formula, case, method, remark, distance of closest approach (at 1000 eV) [Å], distance of closest approach (at 3000 eV) [Å]
isolated neutral Ca–Co diatomic system, "lowest state found, impact parameter b = 0, vs. Ecm", scalar-relativistic PBE0, not checked against measurements, 0.503, 0.336